Computed values

In interface diffusion at the Cu(111) ∥ Ru(0001) CSL interface, surface cell ratio 13:12, misorientation 16.1°, Ru strain ε1 = -2.7%, ε2 = -2.7%; RPBE (remark: the same calculation in r2SCAN missed its lab check; an idealized interface); Em of the substitutional In–Cu vacancy pair along [1̄01]: 0.80 eV; Em of the substitutional In–Cu vacancy pair along [12̄1]: 0.80 eV